## regular oxygen atom near the interface of HfO2 on silicon(001), 0.3 Å into the amorphous HfO2 from interface 1, the upper (001) face of Si against HfO2, total charge +1, reaction: H in a bond of the channel → H on the interface's O
r2SCAN + harmonic transition-state theory results
remark: one path at one site in one model; more than one step, with one saddle converged; only H's modes are counted; no tunnelling; not checked against measurements
H/D KIE for the forward step at 125 °C: 2.3
H/D KIE for the forward step at 400 °C: 1.7
kinetic isotope effect on the reverse rate constant, k_H/k_D, at 125 °C: 5.9
kinetic isotope effect on the reverse rate constant, k_H/k_D, at 400 °C: 2.9